DFT results

[DFT-HSE06] Y2ZnAl (P4/mmm), neutral vacancy on the Y sublattice (V_Y), 32-atom cell, from the pure elements (remark: doubtful: it includes the strain energy of another functional's geometry): ΔEf = 2.53 eV
[mBEEF] Sc6InAlN8 (P-42m), neutral vacancy on the Sc sublattice (V_Sc) (site 2 of 3), 32-atom cell, from the pure elements (remark: doubtful: the cell, or its vacuum, may be too small for this result): ΔEf = 9.00 eV
[DFT (LDA)] La8RhGe5 (I-4), neutral N interstitial defect (N_i), 28-atom cell, from the pure elements (remark: doubtful: it includes the strain energy of another functional's geometry): ΔEf = -2.29 eV
[DFT (LDA)] ordered HfSe1.5Te0.5 (P3m1), neutral vacancy on the Hf sublattice (V_Hf) (site 3 of 4), 36-atom cell, from the pure elements (remark: doubtful: it includes the strain energy of another functional's geometry): ΔEf = 4.19 eV
[r2SCAN+SOC] Ti3AuN2 (P63/mmc), neutral Ti-on-Au antisite (Ti_Au), 48-atom cell, from the pure elements (remark: doubtful: it includes the strain energy of another functional's geometry): ΔEf = 0.20 eV
[DFT-PBEsol] UVC2 (Pnma), neutral U vacancy, 32-atom cell, from the pure elements: ΔEf = 6.03 eV
[DFT-PBEsol] Pt4S2Se3Te3 (Pm), neutral vacancy on the Pt sublattice (V_Pt) (site 2 of 4), 24-atom cell, from the pure elements: ΔEf = 1.97 eV
[optB88-vdW] α-OsP4 (P21/c), neutral Li interstitial defect (Li_i), 30-atom cell, P-rich (remark: doubtful: it includes the strain energy of another functional's geometry): ΔEf = 1.42 eV
[DFT-PBEsol] GaAlBP3 (P3m1), neutral vacancy on the P sublattice (V_P) (site 1 of 6), 48-atom cell, from the pure elements: ΔEf = 3.07 eV
[WC] Sr2MgPoO6 (C2/m), neutral vacancy on the O sublattice (V_O) (3-fold site), 30-atom cell, from the pure elements (remark: doubtful: it includes the strain energy of another functional's geometry): ΔEf = 1.40 eV
[TM] TiV2MoO10 (P4), neutral vacancy on the O sublattice (v_O) (next to 1 Mo and 1 V), 28-atom cell, from the pure elements (remark: doubtful: it includes the strain energy of another functional's geometry): ΔEf = 4.23 eV
[DFT-HSE06] beta-LiFePO4, neutral vacancy on the Fe sublattice (V_Fe), 28-atom cell, from the pure elements (remark: doubtful: it includes the strain energy of another functional's geometry): ΔEf = 3.26 eV
[r2SCAN+rVV10+SOC] Zn2SiGeP4 (I-4), neutral vacancy on the Zn sublattice (V_Zn) (site 2 of 2), 40-atom cell, from the pure elements (remark: doubtful: it includes the strain energy of another functional's geometry): ΔEf = 3.57 eV
[DFT-PBEsol] Pd5Ag2Bi (C2/m), neutral Pd-on-Bi antisite (Pd_Bi), 32-atom cell, from the pure elements: ΔEf = 1.07 eV
[DFT-r2SCAN] HfNbTi3C5 (R3m), neutral Ti-on-Nb antisite (Ti_Nb), 40-atom cell, from the pure elements: ΔEf = -0.67 eV
[OFR2] Ru2GeSi (Fm-3m), neutral Si vacancy, 32-atom cell, from the pure elements (remark: doubtful: it includes the strain energy of another functional's geometry): ΔEf = 1.21 eV
[DFT-r2SCAN] Fe2Pt9Zn (P4/mmm), neutral vacancy on the Pt sublattice (V_Pt) (site 1 of 4), 48-atom cell, from the pure elements: ΔEf = 1.37 eV
[DFT (LDA)] InAl5P5Sb (Cm), neutral P vacancy (site 3 of 5), 36-atom cell, from the pure elements (remark: doubtful: it includes the strain energy of another functional's geometry): ΔEf = 4.08 eV
[DFT (LDA)] Y12Ni6Sn (Im-3), neutral Sn-on-Ni antisite (Sn_Ni), 38-atom cell, from the pure elements (remark: doubtful: it includes the strain energy of another functional's geometry): ΔEf = -0.49 eV
[DFT-PBEsol] ordered Pt3Ge1.5Si0.5 (C2/m), neutral Pt-on-Ge antisite (Pt_Ge) (8-fold site), 30-atom cell, from the pure elements: ΔEf = 0.65 eV
[PET-OMat-S (machine-learned potential)] Cs2SrCdAs2 (P-4m2), neutral Ar interstitial defect (Ar_i), 48-atom cell, from the pure elements: ΔEf = 0.88 eV
[DFT-HSE06] Ti3SiO8 (Cm), neutral O vacancy (site 5 of 8), 36-atom cell, from the pure elements (remark: doubtful: it includes the strain energy of another functional's geometry): ΔEf = 5.31 eV
[DFT-HSE06] Fe2Ni7 (P-31m), neutral Ni vacancy (next to 6 Fe and 6 Ni), 27-atom cell, Ni-rich (remark: doubtful: it includes the strain energy of another functional's geometry): ΔEf = 1.36 eV
[DFT-HSE06] ordered Sc0.2Al0.8N (I-4m2), neutral Al interstitial (Al_i), 50-atom cell, from the pure elements: ΔEf = 5.43 eV